First-principles data

compound; space group; case; method; remark; result; expt.
tetragonal Mg₃Rh₄Al; P4/mmm; -; r2SCAN; -; formation energy -0.67 eV/atom; -
orthorhombic C₄N₆; Cmce; -; DD-r2SCANH; -; calculated band gap 4.96 eV; -
tetragonal ordered Mg₀.₅Hg₀.₅Se; I4̄2d; -; the study of doping limits (r2SCAN, against HSE06's band edges); -; "p-type doping limit above the valence-band top 0.33 eV; n-type doping limit below the conduction-band bottom -0.308 eV"; -
orthorhombic Ac₂InTe; Cmcm; -; r2SCAN; -; "largest atomic moment 0.08 μB; magnetisation 0.00 T; size of the spin polarisation at Fermi level 0.00 %; lead of parallel spins over the best other order -6 meV per magnetic atom"; -
hexagonal ScNi₅; P6/mmm; -; r2SCAN; -; "density 7.51 g/cm³; energy above competing phases 13 meV/atom; cohesive energy 4.79 eV/atom; states at Fermi level 0.71 per eV per atom"; -
ScHfSi2; Amm2; (110) surface; r2SCAN; -; work function 4.10 eV; -
tetragonal LiAgGa₂; P4/mmm; -; r2SCAN+rVV10; -; "elongation of the equilibrium shape 1.05; flatness of the equilibrium shape 1; share of the equilibrium shape on its main form of face 58 %; mean surface energy of the equilibrium shape 0.858 J/m²; formation energy of a 5 nm particle -0.050 eV per atom; sphericity of the equilibrium shape 0.94"; -
trigonal trigermanium tetranitride; P31c; tin-for-germanium substitution; the study of a defect (r2SCAN, against HSE06's band edges, with one trapped carrier's self-interaction removed); -; defect's formation energy in mid-gap, under the growth that favours it 1.29 eV; -
monoclinic Sc₂ZrTe₄; C2/m; -; r2SCAN, for its lowest face; -; "surface energy 0.22 J/m²; work function 3.98 eV"; -
cubic rhodium ditelluride; Pa3̄; -; r2SCAN+rVV10; -; formation energy -0.45 eV/atom; -
Ti3NbN4; Pm-3m; dilute Pt solute; r2SCAN; -; "heat of solution of Pt 3.50 eV; heat of solution of Pt at saturation 4.26 eV; change of volume by one atom of Pt 14.5 Å³"; -
Zn5Te4S; Imm2; -; r2SCANh; -; magnetic moment 0.00 μB/atom; -
La3PtI3; I4132; (310) surface; r2SCAN+rVV10; -; work function 2.93 eV; -
kesterite copper magnesium tin selenide; -; -; r2SCAN; -; formation energy -0.62 eV/atom; -
tetragonal Mn₄Fe₃Al; P4mm; (110) face; r2SCAN; -; surface energy 1.81 J/m2; -
hexagonal Sc₅Pb₃; P6₃/mcm; (112̄2) face; r2SCAN; -; work function 3.76 eV; -
Mo2N; I41/amd; (105) surface; r2SCAN; -; work function 3.83 eV; Mo2N (phase not stated): work function 5.33 eV
tetragonal K₂ZnSnTe₄; I4̄2m; (110) face; r2SCAN; may be polar; surface energy 0.56 J/m2; -
monoclinic MnSc₇In₈Se₁₆; C2/m; -; HSEsol; -; volume 24.3 Å³/atom; -
orthorhombic BaNi₁₀P₆; Pnma; -; r2SCAN; -; "density 6.74 g/cm³; energy above competing phases 5 meV/atom; cohesive energy 4.74 eV/atom; states at Fermi level 0.50 per eV per atom"; -
orthorhombic NdMg₂Ga₄; Immm; (015) face; r2SCAN; -; surface energy 0.91 J/m2; -
rhombohedral AuScO₂; R3̄m; -; RPA on RPBE's orbitals, for r2SCAN's lowest face; -; surface energy by the RPA 0.94 J/m²; -
cubic Ni₂GaO₄; Fd3̄m; (310) face; r2SCAN; -; work function 5.61 eV; -
Rb2MoSe4; Pnma; -; G₀W₀@r2SCAN, before the exciton; -; calculated band gap by G0W0, before the exciton 2.18 eV; -
tetragonal Ti₆ON₂; P4₂/mnm; -; r2SCAN+rVV10; -; magnetic moment 0.00 μB/atom; -
HfZr2C2; Fddd; (012) surface; r2SCAN; -; work function 3.14 eV; -
1T-TaSe2; P-3m1; -; r2SCAN+D4; -; formation energy -0.92 eV/atom; -
hexagonal LiRh; P6̄m2; (0001) face; RPA, on RPBE's structures; -; adsorption energy of H in the RPA -0.46 eV; -
orthorhombic AlSbSe₃; Cmc2₁; -; HSE06; -; calculated band gap 2.01 eV; -
orthorhombic CaLaGa₃O₇; Cmm2; -; HSE06; -; calculated least direct gap 5.02 eV; -
rhombohedral ordered Zr₀.₇₅Ti₀.₂₅N; R3̄m; sulfur interstitial; r2SCAN; -; "volume that one added S atom takes up 25.6 Å³; change of the cell's net moment with one S atom added 0.00 μB"; -
rhombohedral SrSn₃Se₄; R3̄m; -; r2SCAN; -; bulk modulus 51 GPa; -